Crystal; Space group; System; Theory; Result
Sc3Ga2AlN6; Cm; +0.8% biaxial strain in the (100) plane; DFT-r2SCAN; "average high-frequency dielectric constant 5.874; mean long-wavelength refractive index 2.424"
ordered In0.5Ga0.5Sb; P3m1; biaxially strained by -2% in the (10-10) plane; DFT-PBEsol; cell volume per atom 30.8 A^3/atom